Computed values

CsPbPS4 (Pnma); r2SCAN+rVV10 shifted to the HSE06 gap; static refractive index n(0): 2.31; electronic part of the relative permittivity (ε_el): 5.34; n at 589 nm: 2.43; long-wavelength Δn: 0.079; birefringence value (Δn) at λ = 589 nm: 0.117; V_d: 14